At the mBEEF level, a sheet of SnPt2Se6 (P-31m) (1 layer) shows an ionization potential of 6.25 eV.
At the r2SCAN+D3(BJ) level, a sheet of Re2STe3 (P-1) (1 ML) shows an ionization potential of 5.00 eV.
According to HISS, the (100) surface of Fr2AgAuCl6 (I4/mmm) (7.2 Å film) has an ionization potential of 7.55 eV.
According to PBEsol+D3(BJ), a sheet of Bi2S2Se has an ionization potential of 6.40 eV.
At the PBEsol level, a (11-20)-oriented Al4AsInSb4 surface (R3m) (6.5-Å-thick slab) shows an ionization potential of 4.97 eV.
According to LDA, the (11-20) facet of cadmium cyanamide (CdCN2) (R-3m) (8.8-Å-thick slab) has an ionization potential of 5.32 eV.
According to HSE06, a neutral hafnium-site vacancy (site 1 of 2) in a sheet of Hf3PtS8 (36-atom supercell) has an ionization potential of 6.47 eV.
According to r2SCAN-L, a sheet of Ga4Se3S (C2/m) (3 layers) (remark: doubtful) has an ionization potential of 5.46 eV.
According to HSE06+D3, a sheet of Ga3InSe3Te (Cm) (2-layer) (remark: doubtful) has an ionization potential of 5.83 eV.
According to r²SCAN, a (010)-oriented Se2TeZn3 surface (Cc) (12.3-Å-thick slab) has an ionization potential of 5.74 eV.
According to r²SCAN, a (11-20)-oriented LiPSr surface (P63/mmc) (4.3-Å-thick slab) has an ionization potential of 2.65 eV.
According to PBEsol, a (010)-oriented CdCu2In2Se5 surface (Cm) (8.3-Å-thick slab) has an ionization potential of 4.96 eV.
At the PBEsol level, a (100)-oriented AlCsTe2 surface (C2/c) (11.1-Å-thick slab) shows an ionization potential of 4.55 eV.
According to HSE06, a selenium atom occupying a fluorine lattice site (2-fold site) in a sheet of F2OPt (1 out of 16) (remark: doubtful) has an ionization potential of 8.55 eV.
At the HSE12 level, a (11-20)-oriented CdHg2MgTe4 surface (R3m) (11.5-Å-thick slab) shows an ionization potential of 5.73 eV.
At the WC level, a (010)-oriented AsCa2NZn surface (P21/m) (7.6-Å-thick slab) shows an ionization potential of 3.36 eV.